Computed values

Compound & System & Functional & Remark & Result \\
\hline
reaction Ir(Me-amd)(CO)2* + H* → Ir(CO)2* + HMe-amd* on Ir(111) & HMe-amd: N,N'-dimethylacetamidine, Me-amd: N,N'-dimethylacetamidinate & harmonic transition-state theory on rev-vdW-DF2 & this method missed its lab check on barriers; DFT didn't follow the whole path & 200 °C forward rate constant per site at unit coverages, log10(k/s⁻¹) -1.6; 300 °C forward rate constant per site at unit coverages, log10(k/s⁻¹) 0.3; 400 °C forward rate constant per site at unit coverages, log10(k/s⁻¹) 1.7; log₁₀(k_−1/s⁻¹), reverse step, per site with θ = 1 for each reacting adsorbate, T = 300 °C 4.1 \\
surface dissociation step CoH(PF$_{3}$)$_{2}$* + * → Co(PF$_{3}$)$_{2}$* + H* on Al/Co-terminated CoAl(110) & - & harmonic transition-state theory on optB88-vdW//rev-vdW-DF2 & the same calculation in rev-vdW-DF2 missed its lab check on barriers; the saddle has no imaginary mode on a rigid slab & log10(k$_{f}$/s⁻¹) at 200 °C 10.6; log10(k$_{f}$/s⁻¹) at 300 °C 10.9; log10(k$_{f}$/s⁻¹) at 400 °C 11.2; log₁₀(k_−1/s⁻¹), reverse step, per site with θ = 1 for each reacting adsorbate, T = 300 °C 8.4 \\
CO$_{2}$* -> CO* + O* on PtSi(011) with Si termination, in the b < a < c setting & - & harmonic transition-state theory on RPBE//rev-vdW-DF2 & - & log10(k$_{f}$/s⁻¹) at 200 °C 10.5; log10(k$_{f}$/s⁻¹) at 300 °C 11.1; log10(k$_{f}$/s⁻¹) at 400 °C 11.5; log10 of the reactive sticking probability at 300 °C -5.0 \\
CHCHCC* dissociation into CHCC* and CH* on Ru(10$\bar{1}$5) & - & harmonic transition-state theory on rev-vdW-DF2 & this method missed its lab check on barriers & log10(k$_{f}$/s⁻¹) at 200 °C 3.6; log10(k$_{f}$/s⁻¹) at 300 °C 5.3; log10(k$_{f}$/s⁻¹) at 400 °C 6.6; log₁₀(k_−1/s⁻¹), reverse step, per site with θ = 1 for each reacting adsorbate, T = 300 °C 1.9 \\
surface reaction cyclo[C(CH$_{2}$CH$_{3}$)(SiH$_{2}$)CHCHCHCH]* → cyclo[C(CH$_{2}$CH$_{3}$)(SiH)CHCHCHCH]* + H* on a CsCl-type RuSi(110) surface terminated by both Ru and Si & - & harmonic transition-state theory on optB88-vdW//rev-vdW-DF2 & the same calculation in rev-vdW-DF2 missed its lab check on barriers & log10(k$_{f}$/s⁻¹) at 200 °C 8.4; log10(k$_{f}$/s⁻¹) at 300 °C 9.3; log10(k$_{f}$/s⁻¹) at 400 °C 10.0; log₁₀(k_−1/s⁻¹), reverse step, per site with θ = 1 for each reacting adsorbate, T = 300 °C 10.3 \\
the reaction Ti(N(CH3)2)2(CH3)Cl* → Ti(N(CH3)2)2Cl* + CH3* on Al-terminated γ-TiAl(110) & - & harmonic transition-state theory on rev-vdW-DF2 & this method missed its lab check on barriers & log10(k$_{f}$/s⁻¹) at 200 °C 7.6; log10(k$_{f}$/s⁻¹) at 300 °C 8.7; log10(k$_{f}$/s⁻¹) at 400 °C 9.4; log₁₀(k_−1/s⁻¹), reverse step, per site with θ = 1 for each reacting adsorbate, T = 300 °C 5.6 \\
reaction Ni(acac)* + H* → Ni* + Hacac* on Ni/Si-terminated NiSi(111) & Hacac: acetylacetone (enol), acac: acetylacetonate & harmonic transition-state theory on rev-vdW-DF2 & this method missed its lab check on barriers; the barrier may be far too high, as the path may not begin at the reactant's lowest pose & 200 °C forward rate constant per site at unit coverages, log10(k/s⁻¹) -2.3; 300 °C forward rate constant per site at unit coverages, log10(k/s⁻¹) 0.7; 400 °C forward rate constant per site at unit coverages, log10(k/s⁻¹) 2.8; log₁₀(k_−1/s⁻¹), reverse step, per site with θ = 1 for each reacting adsorbate, T = 300 °C 9.1 \\
surface decomposition of SiBrCl$_{3}$* to SiBrCl$_{2}$* + Cl* on the Si termination of Mo$_{3}$Si(110) & - & harmonic transition-state theory on optB88-vdW//rev-vdW-DF2 & the same calculation in rev-vdW-DF2 missed its lab check on barriers; an adsorbed state has a lower form, perhaps behind a barrier; DFT didn't follow the whole path & log10(k$_{f}$/s⁻¹) at 200 °C 10.1; log10(k$_{f}$/s⁻¹) at 300 °C 10.5; log10(k$_{f}$/s⁻¹) at 400 °C 10.8 \\
splitting of Co(PF$_{3}$)$_{3}$* into Co(PF$_{3}$)$_{2}$* + PF$_{3}$* on the mixed cobalt/silicon-terminated CoSi(100) surface & - & harmonic transition-state theory on optB88-vdW//rev-vdW-DF2 & the same calculation in rev-vdW-DF2 missed its lab check on barriers; no saddle, as the path falls straight to the products & log10(k$_{f}$/s⁻¹) at 200 °C 11.2; log10(k$_{f}$/s⁻¹) at 300 °C 11.4; log10(k$_{f}$/s⁻¹) at 400 °C 11.6 \\
the reaction Al(C2H5)3* + TaF5* → Al(C2H5)3F* + TaF4* on Al-terminated Al3Ta(110) & - & harmonic transition-state theory on RPBE//rev-vdW-DF2 & only an estimate, as no saddle converged; further bonds break past the saddle & 200 °C forward rate constant per site at unit coverages, log10(k/s⁻¹) 11.3; 300 °C forward rate constant per site at unit coverages, log10(k/s⁻¹) 11.6; 400 °C forward rate constant per site at unit coverages, log10(k/s⁻¹) 11.9; log₁₀(k_−1/s⁻¹), reverse step, per site with θ = 1 for each reacting adsorbate, T = 300 °C 3.4 \\
surface dissociation step CH$_{3}$N(CH)CH$_{2}$* + * → CH$_{3}$N(CH)CH* + H* on Al/Rh-terminated RhAl(110) & - & harmonic transition-state theory on RPBE//rev-vdW-DF2 & - & log10(k$_{f}$/s⁻¹) at 200 °C 4.2; log10(k$_{f}$/s⁻¹) at 300 °C 5.7; log10(k$_{f}$/s⁻¹) at 400 °C 6.7; log₁₀(k_−1/s⁻¹), reverse step, per site with θ = 1 for each reacting adsorbate, T = 300 °C 8.6 \\
reaction Al(N(CH3)2)I2* → Al(N(CH3)2)I* + I* on Al-terminated θ-CuAl2(001) & - & harmonic transition-state theory on RPBE//rev-vdW-DF2 & - & log10(k$_{f}$/s⁻¹) at 200 °C 12.5; log10(k$_{f}$/s⁻¹) at 300 °C 12.5; log10(k$_{f}$/s⁻¹) at 400 °C 12.5; log₁₀(k_−1/s⁻¹), reverse step, per site with θ = 1 for each reacting adsorbate, T = 300 °C 10.0; log10 of the reactive sticking probability at 300 °C 0.0 \\
the reaction Ti(NH)F2* → TiNF2* + H* on N/Ti-terminated TiN(100) & - & harmonic transition-state theory on optB88-vdW//rev-vdW-DF2 & the same calculation in rev-vdW-DF2 missed its lab check on barriers & log10(k$_{f}$/s⁻¹) at 200 °C -0.2; log10(k$_{f}$/s⁻¹) at 300 °C 1.9; log10(k$_{f}$/s⁻¹) at 400 °C 3.3; log₁₀(k_−1/s⁻¹), reverse step, per site with θ = 1 for each reacting adsorbate, T = 300 °C 7.2 \\
CH$_{3}$NCH$_{2}$* dissociation to CH$_{3}$NCH* and H* on Mo/Si-terminated t-MoSi$_{2}$(110) & - & harmonic transition-state theory on rev-vdW-DF2 & this method missed its lab check on barriers & log10(k$_{f}$/s⁻¹) at 200 °C 8.3; log10(k$_{f}$/s⁻¹) at 300 °C 9.2; log10(k$_{f}$/s⁻¹) at 400 °C 9.8; log₁₀(k_−1/s⁻¹), reverse step, per site with θ = 1 for each reacting adsorbate, T = 300 °C 7.0; log10 of the reactive sticking probability at 300 °C 0.0 \\
the reaction IrH(PF3)* → Ir(PF3)* + H* on Al/Ir-terminated IrAl(110) & - & harmonic transition-state theory on optB88-vdW//rev-vdW-DF2 & the same calculation in rev-vdW-DF2 missed its lab check on barriers & log10(k$_{f}$/s⁻¹) at 200 °C 9.1; log10(k$_{f}$/s⁻¹) at 300 °C 9.9; log10(k$_{f}$/s⁻¹) at 400 °C 10.4; log₁₀(k_−1/s⁻¹), reverse step, per site with θ = 1 for each reacting adsorbate, T = 300 °C 10.8 \\
the reaction RuH2* + H* → RuH* + H2* on Al-terminated RuAl(100) & - & harmonic transition-state theory on rev-vdW-DF2 & this method missed its lab check on barriers; a stray imaginary mode, so a lower structure may lie near; a lower minimum lies just before the saddle; no saddle was found on the path & 200 °C forward rate constant per site at unit coverages, log10(k/s⁻¹) 4.6; 300 °C forward rate constant per site at unit coverages, log10(k/s⁻¹) 6.9; 400 °C forward rate constant per site at unit coverages, log10(k/s⁻¹) 8.5 \\